TaVFe2SnSb (space group P-4m2) by r2SCAN -> density 9.22 g/cm³, decomposition energy (negative if stable) 137 meV atom⁻¹, cohesive energy of the solid 4.64 eV per atom, total DOS at the Fermi energy 0.60 per eV per atom
MnWN2 (space group R3m, rhombohedral) by r2SCAN -> density 10.39 g/cm³, decomposition energy (negative if stable) 35 meV atom⁻¹, cohesive energy of the solid 5.79 eV per atom
MnPd2Zn3 (space group Pmmm, orthorhombic) by r2SCAN -> density 9.14 g/cm³, decomposition energy (negative if stable) 23 meV atom⁻¹, cohesive energy of the solid 3.05 eV per atom, total DOS at the Fermi energy 0.37 per eV per atom
HfIrBe4 (space group F-43m, cubic) by r2SCAN -> density 10.38 g/cm³, decomposition energy (negative if stable) 50 meV atom⁻¹, cohesive energy of the solid 5.30 eV per atom, total DOS at the Fermi energy 0.38 per eV per atom
B6O (space group R-3m) by r2SCAN -> density 2.62 g/cm³, decomposition energy (negative if stable) -41 meV atom⁻¹, cohesive energy of the solid 6.47 eV per atom [lab value: density = 2.64 g/cm³ (B4C type, powder)]
Ga4O3 (space group Pnnm, orthorhombic) by r2SCAN -> density 5.34 g/cm³, decomposition energy (negative if stable) 261 meV atom⁻¹, cohesive energy of the solid 4.09 eV per atom, total DOS at the Fermi energy 0.04 per eV per atom
BaCa4Te5 (space group R-3m) by r2SCAN+rVV10 -> density 4.55 g/cm³, decomposition energy (negative if stable) 19 meV atom⁻¹, cohesive energy of the solid 4.29 eV per atom
SiB4CO6 (space group F-43m, cubic) by r2SCAN -> density 3.35 g/cm³, decomposition energy (negative if stable) 48 meV atom⁻¹, cohesive energy of the solid 6.65 eV per atom
CaFeScO4 (space group P4_122, tetragonal) by r2SCAN+U -> density 3.89 g/cm³, decomposition energy (negative if stable) 101 meV atom⁻¹
Co2MnSiO6 (space group P2/c, monoclinic) by r2SCAN+U -> density 4.61 g/cm³, decomposition energy (negative if stable) 49 meV atom⁻¹
Ag2InAs (space group P4/nmm, tetragonal) by r2SCAN+rVV10 -> density 8.44 g/cm³, decomposition energy (negative if stable) 258 meV atom⁻¹, cohesive energy of the solid 2.93 eV per atom, total DOS at the Fermi energy 0.27 per eV per atom
ZnGaAlO4 (space group Imma, orthorhombic) by r2SCAN -> density 5.44 g/cm³, decomposition energy (negative if stable) 8 meV atom⁻¹, cohesive energy of the solid 5.20 eV per atom
Th3Sb3As (space group R3c, rhombohedral) by r2SCAN+rVV10 -> density 9.39 g/cm³, decomposition energy (negative if stable) 22 meV atom⁻¹, cohesive energy of the solid 5.52 eV per atom
HfSi6 (space group Immm, orthorhombic) by r2SCAN -> density 5.08 g/cm³, decomposition energy (negative if stable) 321 meV atom⁻¹, cohesive energy of the solid 4.83 eV per atom, total DOS at the Fermi energy 0.47 per eV per atom
YMo4N5 (space group Pbcm, orthorhombic), no spin by r2SCAN -> density 7.44 g/cm³, cohesive energy of the solid 5.89 eV per atom, total DOS at the Fermi energy 0.236 per eV per atom
YAlAs2 (space group Pnma, orthorhombic) by r2SCAN+rVV10 -> density 4.45 g/cm³, decomposition energy (negative if stable) 264 meV atom⁻¹, cohesive energy of the solid 4.51 eV per atom